Compound, Symmetry, Theory, Result
La5AsSe4, I4/mmm, r²SCAN+rVV10, nearest neighbours (La–As) 3.02 Å; nearest neighbours (La–Se) 3.03 Å
GdPdSn, Pnma, r2SCAN meta-GGA, nearest neighbours (Pd–Sn) 2.70 Å; nearest neighbours (Gd–Pd) 3.11 Å
LiTlSnTe2, C2/m, r²SCAN+rVV10, nearest neighbours (Li–Te) 2.73 Å; nearest neighbours (Sn–Te) 2.93 Å; nearest neighbours (Tl–Te) 3.31 Å
NaLa2PaO6, R3, r2SCAN meta-GGA, nearest neighbours (Pa–O) 2.18 Å; nearest neighbours (La–O) 2.37 Å; nearest neighbours (Na–O) 2.45 Å
UIr2Zn20, Fd-3m, r2SCAN meta-GGA, nearest neighbours (Ir–Zn) 2.50 Å; nearest neighbours (Zn–Zn) 2.59 Å; nearest neighbours (U–Zn) 3.05 Å
Sr2TiTaO6, P4/mmm, r²SCAN+U, nearest neighbours (Ta–O) 1.97 Å; nearest neighbours (Ti–O) 1.99 Å; nearest neighbours (Sr–O) 2.71 Å
TbCuPb, P63mc, r2SCAN meta-GGA, nearest neighbours (Cu–Pb) 2.74 Å; nearest neighbours (Tb–Cu) 2.93 Å
YCu2Au4, I4/mmm, r2SCAN meta-GGA, nearest neighbours (Cu–Cu) 2.59 Å; nearest neighbours (Au–Au) 2.76 Å; nearest neighbours (Y–Au) 2.92 Å
C7H4AsF7N4S3, P-1, r²SCAN+rVV10, nearest neighbours (C–H) 1.08 Å; nearest neighbours (C–N) 1.32 Å; nearest neighbours (C–F) 1.34 Å; nearest neighbours (C–C) 1.38 Å; nearest neighbours (N–S) 1.53 Å; nearest neighbours (As–F) 1.73 Å
Sc5Mg4Pt4, I4/m, r2SCAN meta-GGA, nearest neighbours (Mg–Pt) 2.67 Å; nearest neighbours (Sc–Pt) 2.70 Å
Mg3Ag, Pmmn, r2SCAN meta-GGA, nearest neighbours (Mg–Ag) 2.97 Å; nearest neighbours (Mg–Mg) 2.97 Å
Mg2MnNb2O8, C2/c, r²SCAN+U, nearest neighbours (Nb–O) 1.82 Å; nearest neighbours (Mg–O) 1.99 Å; nearest neighbours (Mn–O) 2.13 Å
LaScAg2Sn2, P3m1, r2SCAN meta-GGA, nearest neighbours (Ag–Sn) 2.72 Å; nearest neighbours (Sc–Ag) 2.98 Å; nearest neighbours (La–Sn) 3.27 Å
PbAu2Cl8, I422, r²SCAN+rVV10, nearest neighbours (Au–Cl) 2.30 Å; nearest neighbours (Pb–Cl) 3.00 Å
SrNb7O9, P4/mmm, r2SCAN meta-GGA, nearest neighbours (Nb–O) 2.04 Å; nearest neighbours (Sr–O) 2.84 Å
La2Pt3In5, Cmc21, r2SCAN meta-GGA, nearest neighbours (Pt–In) 2.76 Å; nearest neighbours (La–Pt) 2.89 Å